Calculated properties

Q: What does PET-OMat-S (machine-learned potential) give for PdPtTe₂ (P2₁/m)?
A: The lowest optical phonon at the zone centre (negative if imaginary) is 51.45 cm⁻¹.

Task: estimate the EAM (force field) result for CoFeNi (Imm2).
Answer: lowest optical phonon at the zone centre (negative if imaginary) 154.9 cm⁻¹